Calculated properties

Q: What does PBE give for orthorhombic NbTaTi₂O₈ [No. 21]?
A: The mean nearest-neighbour (NN) distance of niobium for a coordination number of 6 is 2.017 angstrom.

Task: estimate the PBE+D3(BJ) result for the (110) facet of monoclinic Ga₄GeS₈ [No. 12] (3.5 Å thick film) (remark: doubtful: it includes the strain energy of another functional's geometry).
Answer: surface energy per unit area 0.39 J m-2

Task: estimate the PBEsol result for FeNiB2 [Pmn21].
Answer: formation energy -0.40 eV atom⁻¹

Q: What does LDA give for the (110) facet of tetragonal In₂NiCo [No. 123] (6.5 Å thick film)?
A: The DOS near EF (about ±0.2 eV) is 0.810 states/eV per atom and the maximum atom-resolved spin moment is 0.214 Bohr magnetons.

Q: What does PBE give for a neutral Lu vacancy in LuAsO4 [I41/amd] (48-atom cell, from the pure elements) (remark: doubtful: it includes the strain energy of another functional's geometry)?
A: The defect formation energy is 15.33 eV.

Task: estimate the HSE06@PBE result for tetragonal AgLiCl₂ [No. 123].
Answer: calculated electronic band gap 2.84 eV

Task: estimate the PBE result for the (11-20) facet of hexagonal TiRbPBr₂ [No. 187] (8.4 Å thick film).
Answer: conduction band minimum below the vacuum level 4.00 eV

Q: What does LDA give for an As dopant on a P site (AsP) (site 1 of 2) in trigonal In₃P₂Sb [No. 156] (substituted fraction x = 1/8)?
A: The a-axis lattice constant is 4.279 angstrom, the cell length c is 10.53 angstrom, the average distance from the dopant site to its 4 nearest neighbors is 2.631 angstrom and the relative change in volume per atom is 0.821 %.

Task: estimate the PBEsol+D3 result for a sheet of Bi2Sb2Se3Te3 [C2/m] (2 layers).
Answer: calculated electronic band gap 0.37 eV

Q: What does r2SCAN give for the (100) surface of ZrTiGe2Si2 [C2] (6.6 Å film)?
A: The work function Φ is 4.10 eV.

Task: estimate the r2SCAN result for monoclinic Ge₂Sb₂S₅ [No. 8].
Answer: calculated electronic band gap 0.25 eV

Task: estimate the PBEsol result for hexagonal PtNiSi [No. 189].
Answer: density 12.10 g/cc, mean distance to the closest neighbouring atom 2.387 angstrom, a-axis lattice constant 6.441 angstrom, cell length c 3.230 angstrom, mean nearest-neighbour (NN) distance of platinum for a coordination number of 4 2.379 angstrom and mean nearest-neighbour (NN) distance of nickel for a coordination number of 4 2.548 angstrom

Q: What does MACE-MPA-0 (machine-learned potential) give for a neutral vacancy on the Al sublattice (VAl) (site 2 of 2) in orthorhombic NbTaAl₂O₈ [No. 30] (48-atom host supercell, chemical potentials taken from the elemental phases)?
A: The defect formation energy is 11.41 eV.

Task: estimate the r2SCAN+rVV10 result for Ti2CTeSe [Cmcm] (remark: doubtful: it includes the strain energy of another functional's geometry).
Answer: formation energy -0.70 eV atom⁻¹

Task: estimate the r2SCAN result for the (110) facet of cubic AgLi₃ [No. 225] (11.3 Å thick film) (remark: doubtful).
Answer: DOS near EF (about ±0.2 eV) 0.399 states/eV per atom

Task: estimate the LDA result for a neutral vacancy on the W sublattice (VW) (next to 4 Co and 4 W) in cubic W₂CoTa [No. 216] (supercell of 32 atoms) (remark: not the ground state).
Answer: DOS near EF (about ±0.4 eV) 0.907 states/eV per atom, spin polarization near the Fermi level -2.14 %, total magnetization of the cell 7.711 Bohr magnetons and maximum atom-resolved spin moment 1.055 Bohr magnetons

Q: What does PBEsol give for tetragonal BaTe₂S [No. 113]?
A: The incompressibility is 29 GPa.

Q: What does PBE give for the (010) facet of monoclinic PdTiSi₂ [No. 11] (7.1 Å thick film)?
A: The DOS near EF (about ±0.2 eV) is 0.643 states/eV per atom.

Task: estimate the PET-OMAD-S (machine-learned potential) result for Sn substituting for Ge in SiGe [Imm2] (1 in 16).
Answer: energy of substitution 0.35 eV

Q: What does PET-OMat-S (machine-learned potential) give for monoclinic Co₂Fe₂Mn [No. 12]?
A: The cell volume per atom is 11.5 A^3/atom.

Q: What does PBE give for the (11-20) facet of trigonal NiMnSeTe [No. 156] (5.8 Å thick film)?
A: The net magnetic moment μ is 0.63 μB/atom.

Task: estimate the PBEsol+D3(BJ) result for cubic ordered CdSe₀.₂₅S₀.₇₅ [No. 215].
Answer: cell volume per atom 24.7 A^3/atom

Task: estimate the PBEsol result for the (11-20) facet of hexagonal MoP (molybdenum phosphide) [No. 187] (6.4 Å thick film).
Answer: mean distance to the closest neighbouring atom 2.394 angstrom, slab thickness between the outermost nuclei 5.067 angstrom and closest atom–atom distance 2.361 angstrom

Q: What does PBE give for hexagonal Ta₃ZrHf₂N₆ [No. 189]?
A: The cell volume per atom is 11.3 A^3/atom.

Task: estimate the PBEsol result for hexagonal Rh₃Fe₃Si₂Ge [No. 174].
Answer: density 8.457 g/cc, mean distance to the closest neighbouring atom 2.416 angstrom, a-axis lattice constant 6.336 angstrom, cell length c 3.417 angstrom, mean nearest-neighbour (NN) distance of germanium for a coordination number of 9 2.558 angstrom and mean nearest-neighbour (NN) distance of silicon for a coordination number of 9 2.450 angstrom

Q: What does PBEsol give for cubic PbCs₂GeCl₆ [No. 225]?
A: The density is 3.971 g/cc, the mean distance to the closest neighbouring atom is 2.868 angstrom, the a-axis lattice constant is 10.82 angstrom, the mean nearest-neighbour (NN) distance of germanium for a coordination number of 3 is 2.602 angstrom and the mean nearest-neighbour (NN) distance of lead for a coordination number of 3 is 2.811 angstrom.

Q: What does PBEsol give for an Al dopant on a Si site (AlSi) in monoclinic ScLuSi₂O₇ [No. 5] (substituted fraction x = 1/8)?
A: The calculated largest energy gap near the Fermi level is 4.632 eV and the calculated energy of the lowest unoccupied state relative to the highest occupied state is 0.000 eV.

Task: estimate the PBE+D3 result for a P dopant on a Se site (PSe) in monoclinic ordered Sb₂Se₀.₅S₂.₅ [No. 11] (substituted fraction x = 1/4).
Answer: calculated largest energy gap near the Fermi level 0.925 eV and calculated energy of the lowest unoccupied state relative to the highest occupied state 0.000 eV

Q: What does LDA give for the (100) facet of orthorhombic Al₂GaCa₃Sb [No. 44] (8.6 Å thick film)?
A: The work function Φ is 3.68 eV.

Task: estimate the r2SCAN0 result for monoclinic ordered AlAs₀.₆Sb₀.₄ [No. 8].
Answer: calculated electronic band gap 2.65 eV

Q: What does PBE give for the (111) surface of vacancy-ordered double perovskite Cs2PbCl6 [Fm-3m] (12.5 Å film)?
A: The mean distance to the closest neighbouring atom is 2.832 angstrom, the slab thickness between the outermost nuclei is 9.226 angstrom and the closest atom–atom distance is 2.564 angstrom.

Task: estimate the PBEsol result for monoclinic SnMg₂O₂Se₂ [No. 8].
Answer: cell volume per atom 21.3 A^3/atom